Calculated properties

compound	space group	case	method	result
Na2TlSbI6	R3	Pb substituting for Na (site 1 of 2), 1 in 8	r2SCAN	lattice parameter along the a axis 8.074 Å; lattice parameter c 22.45 Å; mean dopant–neighbour distance over the 6 closest atoms 3.253 Å; volume change per atom 1.413 %
Mn2FePdCo2	P4mm, No. 99	-	r2SCAN	lattice parameter along the a axis 2.919 Å; lattice parameter c 8.966 Å; theoretical density 8.480 g/cm³; average nearest-neighbour interatomic distance 2.491 Å; mean Co–neighbor distance (12 nearest neighbors) 2.636 Å